First-principles data

1. amorphous Ga-Zn-O with Ga:Zn = 2:1, O atom (bonded to 2 Ga and 1 Zn; 3.12 Å from the defect) at an O vacancy holding one H (charge +1; as H on metal; the missing O was bonded to 3 Ga; nearest metals Ga at 1.8 Å, Ga at 2.0 Å, Ga at 2.3 Å, Ga at 3.3 Å and Zn at 3.4 Å): r²SCAN (remark: such values missed their lab check; a learned potential made the glass) C_Q(¹⁷O) 5.87 MHz, ηQ 0.58
2. a-InGaZnO4 cooled at a rate of 270 × 10¹² K/s, O atom (neighbours Zn at 1.92 Å (which has 4 O), Zn at 2.03 Å (4 O), In at 2.09 Å (6 O), In at 2.28 Å (6 O); 1.77 Å from the defect) at an O vacancy (charge +2; the missing O was bonded to 1 In, 1 Ga and 2 Zn; nearest metals Zn at 1.6 Å, In at 2.3 Å, Zn at 2.3 Å, Ga at 2.7 Å and In at 3.4 Å): r²SCAN (remark: such values missed their lab check; a learned potential made the glass; the sign means little, as η is near 1) C_Q(¹⁷O) -1.92 MHz, ηQ 0.97
3. amorphous In-Ga-Zn oxide (In:Ga:Zn = 2:1:1), O atom (bonded to 1 In and 2 Ga at 1.81 to 2.12 Å), defect-free, quenched sample 1: LAK on r²SCAN geometries (remark: such values missed their lab check; a learned potential made the glass) C_Q(¹⁷O) 4.80 MHz
4. amorphous mixed oxide of indium, gallium and zinc in the atomic proportions 2:1:3, O atom (bonded to 1 In and 3 Zn; 2.61 Å from the defect) at an O vacancy holding two H (charge 0; as two H on metals; the missing O was bonded to 1 In, 1 Ga and 2 Zn; nearest metals Ga at 1.9 Å, Zn at 2.1 Å, Zn at 2.1 Å, In at 2.4 Å and Zn at 3.3 Å): HSE06 on r²SCAN geometries (remark: such values missed their lab check; a learned potential made the glass) C_Q(¹⁷O) 1.63 MHz
5. amorphous mixed oxide of indium, gallium and zinc in the atomic proportions 2:2:1, O atom (bonded to 3 In and 1 Zn at 2.02 to 2.35 Å), quenched, defect-free, sample ID 6: r²SCAN (remark: such values missed their lab check; a learned potential made the glass) C_Q(¹⁷O) -1.91 MHz, ηQ 0.71
6. amorphous mixed oxide of indium, gallium and zinc in the atomic proportions 4:2:3, O atom (bonded to 3 In at 2.05 to 2.12 Å), quenched, defect-free, sample ID 3: LAK on r²SCAN geometries (remark: such values missed their lab check; a learned potential made the glass) C_Q(¹⁷O) 4.11 MHz
7. amorphous mixed oxide of indium, gallium and zinc in the atomic proportions 1:1:2, O atom (bonded to 1 Ga and 2 Zn; 3.83 Å from the defect) at an O vacancy (charge +2; the missing O was bonded to 1 In, 1 Ga and 2 Zn; nearest metals Zn at 2.4 Å, Zn at 2.4 Å, Ga at 2.6 Å, Zn at 3.3 Å and Ga at 3.4 Å): r²SCAN (remark: such values missed their lab check; a learned potential made the glass; includes a lasting rearrangement of the glass) C_Q(¹⁷O) 4.93 MHz, ηQ 0.61
8. amorphous mixed oxide of indium, gallium and zinc in the atomic proportions 3:1:1, O atom (bonded to 1 In and 2 Zn; 2.73 Å from the defect) at interstitial H (charge -1; as H on metal; nearest metals In at 1.9 Å, In at 2.0 Å, In at 2.7 Å, Zn at 2.9 Å and In at 3.2 Å): LAK on r²SCAN geometries (remark: such values missed their lab check; a learned potential made the glass; usually not the lowest form at this charge; includes a lasting rearrangement of the glass) C_Q(¹⁷O) 5.35 MHz